bare Co(0001), S atom (bonded to 2 C, and to Co of the surface) of intact adsorbed thiophene, coverage 1.19 per nm²
functional: RPBE ΔSCF on r²SCAN+rVV10 geometries
remark: its lab check passed, but had no case like this; at best metastable, as a reacted form is lower
S 2p3/2 core-level binding energy relative to E_F (calibrated against one experimental peak): 163.51 eV

BBr(NH2)2 + NH3 → B(NH2)3 + HBr (gas-phase protonolysis)
functional: CCSD(T)//ωB97X-D3(BJ)
remark: the same calculation in ωB97M-V missed its lab check on activation energies; its basis overbinds saddles with such heavy atoms, so the barrier is probably too low
activation enthalpy at 298 K relative to the separated reactants on the singlet surface: 24.0 kJ mol⁻¹

interstitial O in amorphous InGaZnO4 of low density (5.53 g/cm³), at a site where it rests at charge 0 as a peroxide ion, with O bonded to Zn at 2.00 Å, In at 2.16 Å, and O bonded to Zn at 2.06 Å, Zn at 2.11 Å, In at 2.28 Å, Fermi level at the conduction band minimum, against ½O2
functional: DD-PBE0
remark: a learned potential made the glass; not checked against measurements, and a related check on crystals missed; one site in one model; includes a lasting rearrangement of the glass
formation energy at charge -2: -1.99 eV

Ge(100)-(2×1) surface made up of H–Ge–Ge–OH dimers with all OH groups on one side of the row, band of the rock of CH3 bonded to N (mixed with the antisymmetric N-C stretch of CH3 bonded to N; the 3rd highest in wavenumber of 3 such; 6 modes per cell) at the reacting site after the step O-H* + Hf(NMe2)4 → O-Hf(NMe2)3* + HNMe2, slab model with a cell area of 1.3 nm²
functional: rev-vdW-DF2
remark: not checked against measurements; the product may have lower forms
IR intensity per cell with the field normal to the surface: 12 km/mol

amorphous oxide with a metal composition of In:Ga:Zn = 1:3:6, H atom (neighbours Zn at 1.61 Å (which has 3 O), Zn at 1.87 Å (4 O); nearest O at 2.69 and 2.83 Å) at an O vacancy holding one H (charge -1; as H on metal; the missing O was bonded to 2 Ga and 2 Zn; nearest metals Zn at 1.8 Å, Zn at 2.2 Å, Ga at 2.7 Å, Ga at 3.1 Å and Ga at 3.4 Å)
functional: LAK on r²SCAN geometries
remark: such values missed their lab check, which had only other elements; a learned potential made the glass; it may ionize in a larger cell; metals trap two of the electrons, and in HSE06 such forms are almost never as stable as charge +1
²H QCC (C_Q): 0.072 MHz
asymmetry η_Q of the quadrupole coupling tensor: 0.11

sinoite (Si2N2O), B-B pair (BSi–BSi), charge -1, spin 1/2, about C1 symmetry, nucleus: B with 1 O at 1.47 Å and 3 N at 1.55 to 1.69 Å, part of the defect, 1.69 Å from the atom with the most spin
functional: HSE06
boron-11 quadrupole coupling constant (QCC): 0.84 MHz
asymmetry of the EFG tensor: 0.87
site spin magnetisation (Voronoi-cell integration): -0.011 electrons
s-orbital spin population in the atom's PAW sphere: -0.004 electrons
p-orbital spin population in the atom's PAW sphere: -0.013 electrons

amorphous oxide with a metal composition of In:Ga:Zn = 2:3:1, Ga atom (with a share of the trapped electrons; neighbours O at 1.86, 1.87 and 1.93 Å; nearest metal Ga at 2.47 Å; 1.64 Å from the defect) at an O vacancy holding one H (charge -1; as H on metal; the missing O was bonded to 1 In, 2 Ga and 1 Zn; nearest metals Ga at 1.6 Å, Ga at 1.8 Å, Zn at 2.5 Å, In at 2.8 Å and Ga at 3.3 Å)
functional: HSE06 on r²SCAN geometries
remark: such values missed their lab check; a learned potential made the glass; metals trap two of the electrons, and in HSE06 such forms are almost never as stable as charge +1
gallium-71 quadrupolar coupling C_Q: 28.8 MHz
asymmetry η_Q of the quadrupole coupling tensor: 0.18

tetragonal P42/nmc HfO2 with Mg and Nb substituting 3.12% and 6.25% of the cations, respectively, σ = 0, single SQS configuration, Hf29Nb2MgO64
functional: r²SCAN+rVV10
remark: this method missed its lab check
relative energy (polar Pca2_1 phase = 0): 63.7 meV per formula unit

splitting of the silicon–bromine bond of Si(SiH3)3–Br (a cluster mimicking silicon etched with a halogen) by HF2⁻ in water, associative pathway, 3 additional explicit waters, etchant concentration 1 mol/L
functional: B3LYP-D4/C-PCM
remark: this method missed its lab check; rough, as its top isn't a saddle
Gibbs free energy rise ΔG (25 °C, between the two barrier-defining points of ωB97M-V): 33.2 kJ mol⁻¹

zinc-blende InP [F-43m], Ga on P's site, in its lowest form at each charge
functional: HSE06
formation energy relative to the unstrained crystal at -1.5% hydrostatic volume strain, charge -1, Fermi energy at the valence band edge: 66 meV
formation energy relative to the unstrained crystal at +1.5% hydrostatic volume strain, charge -1, Fermi energy at the valence band edge: -69 meV
E_f(ε) − E_f(0) for charge state q = -1 with E_F at the VBM, biaxial strain ε = -2% in the (001) plane, most favorable orientation: -72 meV
E_f(ε) − E_f(0) for charge state q = -1 with E_F at the VBM, biaxial strain ε = +2% in the (001) plane, most favorable orientation: -298 meV
formation enthalpy change of the defect in charge state -1 with uniaxial loading along [110] to -1% strain, preferred orientation, Fermi energy at the valence-band edge: -83 meV
formation enthalpy change of the defect in charge state -1 with uniaxial loading along [110] to +1% strain, preferred orientation, Fermi energy at the valence-band edge: -72 meV

layered hexagonal (held flat) AlN with Ca on 8.33% of the cation sites and Hf on 8.33% of the cation sites, clamped to the wurtzite phase's (0001) plane at -2% biaxial strain, one quasi-random Al40Ca4Hf4N48 cell
functional: LDA
remark: not checked against measurements
cell length a: 3.122 Å
c-axis lattice constant: 4.599 Å

Ge in place of one Ni atom 1.6 Å below the Ni/Si-terminated NiSi(010) surface, axes b < a < c, Ge relaxes off the site
functional: BEEF-vdW on rescaled rev-vdW-DF2 geometries
remark: the same calculation in rev-vdW-DF2 missed its lab check on pure metals; metastable, as a structure with a displaced host atom lies lower
Ge_Ni defect formation energy (μ_Ge from solid Ge, μ_Ni from ferromagnetic bulk Ni): 2.27 eV
segregation energy E_seg with respect to the same type of site at a depth of 5.0 Å (negative if this site is favoured): -0.82 eV

amorphous In-Ga-O with In:Ga = 1:5, O atom (bonded to 1 In and 2 Ga; 2.99 Å from the defect) at interstitial H (charge -1; as H on metal; nearest metals Ga at 1.7 Å, In at 1.8 Å, Ga at 2.3 Å, In at 2.8 Å and Ga at 3.6 Å)
functional: r2SCAN
remark: not checked against measurements; a learned potential made the glass; usually not the lowest form at this charge; without the cell's charged background, about 0.2 eV higher per unit of positive charge; with the core hole its sign may differ
initial-state O 1s core-level binding energy shift relative to the O average in the defect-free film: 0.43 eV
initial-state chemical shift of the O 1s XPS binding energy from the same atom's defect-free value: 0.23 eV

ScAl [Pm-3m], free-standing 1.36 nm diameter [110] nanowire, 36 atoms per repeat, as Al18Sc18, 300 K, current along the wire, by projection on atomic spheres
functional: r2SCAN
remark: magnetic here, unlike the bulk, perhaps spuriously; functionals differ widely on its moments
proportion of the total ballistic conductance G_bal on atoms with reduced coordination: 72.0 %

MoS2, recoiling S atom, 2H polytype, bonded to 3 Mo, 150-atom cell at 0 K, at r2SCAN+rVV10's lattice, kicked along [-0.11 -0.89 1 -0.55], 104° from pointing at a bonded neighbour, on a line that passes 1.1 Å from the S atom 4.7 Å ahead, one trajectory after a recoil of 14.3 eV
functional: r²SCAN molecular dynamics
E_pot(t = 3.65 fs) − E_pot(perfect crystal): 0.61 eV
E_pot(t = 6.15 fs) − E_pot(perfect crystal): 1.44 eV
E_pot(t = 8.73 fs) − E_pot(perfect crystal): 2.40 eV
E_pot(t = 12.81 fs) − E_pot(perfect crystal): 3.88 eV
E_pot(t = 18.71 fs) − E_pot(perfect crystal): 5.64 eV
E_pot(t = 26.84 fs) − E_pot(perfect crystal): 6.86 eV

selenium-doped AlP (F-43m) with a dopant concentration of 3.8×10²⁰ atoms/cm³ (1.56% of the phosphorus replaced), neutral dopants arranged periodically, fixed undoped r2SCAN cell, without spin-orbit interaction
functional: TASK on r²SCAN geometries
remark: not checked against measurements
number of conduction-band electrons per donor: 1

the aqueous cleavage of the Si-N bond of Si(NH2)(OH)2-N(SiH3)2 (a cluster model of silicon nitride) by HO2⁻ (keeping its O-O bond), 3 further explicit waters, etchant at 1 mol/L, associative path
functional: ωB97M-V/C-PCM//B3LYP-D4
remark: this method missed its lab check
relative Gibbs energy of intermediate 3 (adduct, 25 °C, separated reactants = 0): -3.0 kJ mol⁻¹
Gibbs free energy of the fourth intermediate (adduct) relative to the separated reactants at 25 °C: 49.9 kJ mol⁻¹
ΔG of TS5 (Si–N cleavage) vs. separated reactants at 25 °C: 52.1 kJ mol⁻¹
G_rel of the product complex (25 °C, reference: infinitely separated reactants): -27.2 kJ mol⁻¹

ZnSe, Ge on the Zn site (GeZn), net magnetization 1 μB (q = +1), 0 μB (q = 0)
functional: DD-r²SCAN
remark: such values missed their lab check
full width at half maximum of the emission band at 0 K for electron capture at charge +1: 0.24 eV
emission FWHM at 0 K for hole capture in charge state 0: 0.21 eV

amorphous oxide with a metal composition of In:Ga:Zn = 2:1:1, O atom (bonded to 2 In and 1 Zn; 3.92 Å from the defect) at an O vacancy with one H 2.9 Å away (charge -1; as H on metal; the missing O was bonded to 2 In, 1 Ga and 1 Zn; the metals nearest to the vacant site are Ga at 1.6 Å, In at 1.9 Å, Zn at 2.3 Å, In at 2.3 Å and Zn at 3.0 Å)
functional: r2SCAN
remark: such values missed their lab check; a learned potential made the glass; it may ionize in a larger cell; metals trap two of the electrons, and in HSE06 such forms are almost never as stable as charge +1
electric quadrupole coupling constant C_Q of the O-17 nucleus: 5.30 MHz
asymmetry η_Q of the quadrupole coupling tensor: 0.74

4H-SiC, Ba on the C site (BaC), hexagonal C position in the 4H lattice, charge q = +2, 2 unpaired e⁻, free-carrier scattering omitted, defects at 1E20/cm3, directional avg.
functional: r²SCAN + T-matrix and Boltzmann transport
remark: this method missed its lab check on dopants that give free carriers; the defect's scattering is probably a little low; leaves out scattering by the defect's spin or reorientation
κ_L at 200 K: 177 W/m·K
κ_L at 400 K: 106 W/m·K
κ_L at 600 K: 79.6 W/m·K

amorphous Ga-Zn-O with Ga:Zn = 1:5, Ga atom (bonded to 4 O; 3.84 Å from the defect) at an O vacancy holding two H (charge 0; as two H on metals; the missing O was bonded to 1 Ga and 3 Zn; nearest metals Ga at 1.8 Å, Zn at 2.0 Å, Zn at 2.7 Å, Zn at 2.8 Å and Zn at 3.1 Å)
functional: LAK on r²SCAN geometries
remark: such values missed their lab check; a learned potential made the glass
gallium-71 quadrupolar coupling C_Q: 16.6 MHz

diffusion of the pair of substitutional Si and a vacancy on Al sites along the Σ3 (112)[1-10] symmetric tilt grain boundary in CsCl-type RhAl
functional: RPBE
remark: not checked against measurements
segregation energy referenced to the identical defect in bulk RhAl (negative values favor segregation): 0.03 eV

baddeleyite (ZrO2), N-Y pair (NO–YZr), charge +1, spin 1/2, on the O site with 3 Zr at a mean 2.09 Å, about C1 symmetry, nucleus: Y with 6 O at 2.17 to 2.32 Å and 1 N at 3.02 Å, part of the defect, 3.02 Å from the atom with the most spin
functional: DD-PBE0 on HSE06 geometries
site spin magnetisation (Voronoi-cell integration): 0.000 electrons

AlN, S-vacancy pair (SN–VN), charge -1, spin 1/2, about C1 symmetry, nucleus: N with 4 Al at 1.86 to 1.97 Å, 4.7 Å from the atom with the most spin
functional: HSE06
¹⁴N isotropic hyperfine coupling constant: 22.1 MHz
¹⁴N anisotropic hyperfine constant b (A∥ = a + 2b): 1.72 MHz
e²Qq/h (¹⁴N): -0.43 MHz
asymmetry of the EFG tensor: 0.36
site spin magnetisation (Voronoi-cell integration): 0.041 electrons
s-orbital spin population in the atom's PAW sphere: 0.007 electrons